Calculated properties

Crystal & Space group & Case & measured & Functional & Remark & Result \\
\hline
VSnS4 & #12 & - & - & HSE & - & largest spin moment on one atom 1.185 μB \\
Na2Li2Se3S & #156 & - & - & revPBE & - & electron effective mass 0.28 m_e \\
ordered Cd0.5Hg0.5Te(100) surface & #31 & 9.2-Å-thick slab & - & TPSS & - & ionization potential 5.23 eV \\
Hf2Zr2CN3 & R3m & (11-20) surface, 8.1 Å film & - & r²SCAN & doubtful: it includes the strain energy of another functional's geometry & surface energy 3.09 J/m2 \\
Al2SeS & R3m & - & - & r²SCAN & - & calculated widest gap near the Fermi level 1.586 eV; calculated gap between filled and empty levels 1.586 eV \\
tetradymite-type Sb2SeTe2 & R-3m & sheet, 1 layer & - & r²SCAN+D4 & - & ionization potential 5.01 eV \\
YbTlSSe & #160 & neutral vacant Tl site, 28 atoms per supercell, pure elements as reference & - & GGA-PBEsol & doubtful & formation energy 1.41 eV \\
lautite (CuAsS) & #62 & (100) facet, 5.7-Å-thick slab & - & r²SCAN & - & electron affinity 4.25 eV \\
Ga2NP & R3m & - & - & GGA-PBEsol & doubtful & density of states within about 0.4 eV of the Fermi level 0.067 states/eV per atom \\
Mg2Cd2HgS5 & R3m & (11-20) surface, 8.2 Å film & - & PBE+D3 & - & calculated smallest direct gap 2.074 eV \\
ordered Mg0.5Zn0.5O & #156 & - & Mg0.5Zn0.5O (alloy): band gap = 4.5 eV (film, metastable solid solution) & HSE & - & calculated widest gap near the Fermi level 3.246 eV; calculated gap between filled and empty levels 3.246 eV \\
RuNiSi2 & #4 & neutral vacant Ru site, 32 atoms per supercell, pure elements as reference & - & DFT-LDA & - & formation energy 2.17 eV \\
ordered Zr0.5Ti0.5N & #123 & - & - & GGA-PBEsol & - & density of states within about 0.2 eV of the Fermi level 0.404 states/eV per atom; mean Fermi velocity 7.517 10⁵ m/s \\
CoAlO3(0001) surface & #148 & 8.6-Å-thick slab & - & SCAN & - & electron affinity 5.54 eV \\
HfNb3Ti2C6(100) surface & #12 & 19.9-Å-thick slab & - & GGA-PBEsol & - & work function 3.97 eV \\
ordered Al0.25In0.75P & #215 & Hg replacing Al, substitution level 1/4 & - & AM05 & doubtful: it includes the strain energy of another functional's geometry & substitution energy 1.91 eV \\
In4AlGaAs6 & Cm & (010) surface, 12.6 Å film & - & GGA-PBE & doubtful: it includes the strain energy of another functional's geometry & surface energy 0.50 J/m2 \\
Sb2Te3 (antimony telluride) & #166 & 2D form, 1-layer-thick film & - & optB88-vdW & - & electron effective mass 0.10 m_e \\
Ge2SiC(11-20) surface & #156 & 7.0-Å-thick slab & - & GGA-PBEsol & - & electron affinity 4.33 eV \\
TiGeSi & Fdd2 & (010) surface, 8.6 Å film & - & vdW-DF-cx & doubtful: it includes the strain energy of another functional's geometry & surface energy 2.11 J/m2 \\
BiSc2N3 & Immm & (010) surface, 7.2 Å film & - & GGA-PBE & - & calculated band gap 0.49 eV \\
MgLa6Al & #123 & neutral vacant La site (next to 2 Al, 8 La and 2 Mg), 32 atoms per supercell, pure elements as reference & - & vdW-DF-C09 & doubtful: it includes the strain energy of another functional's geometry & formation energy 1.54 eV \\
cubic dititanium carbide & - & neutral O interstitial, 24-atom supercell & - & GGA-PBE & - & largest shift of a host atom 0.051 Å \\
ordered W0.25Mo0.75 & #12 & - & - & EAM (force field) & without LO-TO splitting & highest zone-center phonon 280 cm-1 \\